First-principles data

At the r2SCAN level, Br6 Cs1 In2 Y1 [R3, no. 146] shows a conduction-band effective mass of 2.47 m0.

At the GAM level, As2 Mg1 Na2 Zn1 [P-4m2, no. 115] shows a V/N of 23.8 A^3/atom.